GaGd3O6 (No. 36)
functional: r²SCAN
bulk modulus B0: 145 GPa